{"formula": "addition channel of the gas-phase OsO4 + GeH4 reaction leading to OsO2(GeH3O)(OH)", "xc": "ωB97M-V//ωB97X-D3(BJ)", "remark": "not checked against measurements", "ΔHr(T = 298 K) [kJ/mol]": -183.5, "Gibbs free energy change for the reaction at 100 °C and 1 bar [kJ/mol]": -140.5, "Gibbs free energy change for the reaction at 200 °C and 1 bar [kJ/mol]": -128.3, "Gibbs free energy change for the reaction at 300 °C and 1 bar [kJ/mol]": -116.2, "Gibbs free energy change for the reaction at 400 °C and 1 bar [kJ/mol]": -104.2}
{"formula": "the gas-phase protolysis HfCl2F2 + HF → HfClF3 + HCl", "xc": "r²SCAN-D4//ωB97X-D3(BJ)", "remark": "the same calculation in ωB97M-V missed its lab check on transition metals' reaction enthalpies", "ΔHr(T = 298 K) [kJ/mol]": -25.1}
{"formula": "gas-phase proton-transfer reaction WO(NH2)2Cl2 + NH3 → WO(NH2)3Cl + HCl", "xc": "PBE0-D3(BJ)//ωB97X-D3(BJ)", "remark": "the same calculation in ωB97M-V missed its lab check on transition metals' reaction enthalpies", "ΔHr(T = 298 K) [kJ/mol]": 32.3}
{"formula": "the gas-phase protolysis Ti(CH3O)2I2 + CH3OH → Ti(CH3O)3I + HI", "xc": "PW6B95-D3(BJ)//ωB97X-D3(BJ)", "remark": "the same calculation in ωB97M-V missed its lab check on transition metals' reaction enthalpies", "ΔHr(T = 298 K) [kJ/mol]": 7.8}
{"formula": "gas-phase proton-transfer reaction RuOF4 + H2O2 → RuO(OOH)F3 + HF", "xc": "ωB97M-V//ωB97X-D3(BJ)", "remark": "this method missed its lab check on transition metals' reaction enthalpies", "ΔHr(T = 298 K) [kJ/mol]": -56.1, "Gibbs free energy change for the reaction at 100 °C and 1 bar [kJ/mol]": -51.5, "Gibbs free energy change for the reaction at 200 °C and 1 bar [kJ/mol]": -50.5, "Gibbs free energy change for the reaction at 300 °C and 1 bar [kJ/mol]": -49.6, "Gibbs free energy change for the reaction at 400 °C and 1 bar [kJ/mol]": -48.9}
{"formula": "the gas-phase protolysis NiHCl + H2 → NiH2 + HCl", "xc": "r²SCAN-D4//ωB97X-D3(BJ)", "remark": "the same calculation in ωB97M-V missed its lab check on transition metals' reaction enthalpies; a ground state's spin is unsure", "ΔHr(T = 298 K) [kJ/mol]": 140.5}
{"formula": "the gas-phase protolysis Sn(OH)3Cl + H2O → Sn(OH)4 + HCl", "xc": "PBE0-D3(BJ)//ωB97X-D3(BJ)", "ΔHr(T = 298 K) [kJ/mol]": 60.9}
{"formula": "gas-phase abstraction Co(EtCp)2 + OH → Co(cyclo[C(CH2CH2)CHCHCHCH])(EtCp) + H2O", "xc": "ωB97M-V//ωB97X-D3(BJ)", "remark": "this method missed its lab check on transition metals' reaction enthalpies; a species has a lower, rearranged form", "ΔHr(T = 298 K) [kJ/mol]": -67.9, "Gibbs free energy change for the reaction at 100 °C and 1 bar [kJ/mol]": -74.8, "Gibbs free energy change for the reaction at 200 °C and 1 bar [kJ/mol]": -76.8, "Gibbs free energy change for the reaction at 300 °C and 1 bar [kJ/mol]": -78.9, "Gibbs free energy change for the reaction at 400 °C and 1 bar [kJ/mol]": -81.2}